Computed values

Within r2SCAN, for its lowest face, YAP (YAlO3) is found to have a surface formation energy per unit area of 1.66 J/m2 and an ionization potential of the surface of 6.65 eV.
Cu5ZnP (space group #123) was studied in r2SCAN, for its lowest face, where its surface formation energy per unit area equals 0.94 J/m2 and its electron work function equals 5.12 eV.
Within r2SCAN, for its lowest face, Zr3Ru4In (space group #229) is found to have a surface formation energy per unit area of 2.22 J/m2 and an electron work function of 4.41 eV.
L12 Cu3Au (space group #221) was studied in r2SCAN, for its lowest face, where its surface formation energy per unit area equals 1.33 J/m2 and its electron work function equals 4.89 eV.
Within r2SCAN, for its lowest face, MnCo2Ga4 (space group #166) is found to have a surface formation energy per unit area of 1.42 J/m2 and an electron work function of 4.56 eV.
CaBi2Ta2O9 (space group #36) was studied in r2SCAN, for its lowest face, where its surface formation energy per unit area equals 0.84 J/m2.